At the MACE-MPA-0 (machine-learned potential) level, the V-Cr-Pt compound VCrPt6 (P4/mmm) (-0.75% biaxial strain in the (001) plane) shows an energy relative to the unstrained cell of 1.898 meV/atom and a mean in-plane stress, positive in tension of -2.735 GPa.
At the r²SCAN level, CuGaTeS (Cc) (+1% biaxial strain in the (001) plane) shows an energy relative to the unstrained cell of 1.120 meV/atom and a mean in-plane stress, positive in tension of 0.831 GPa.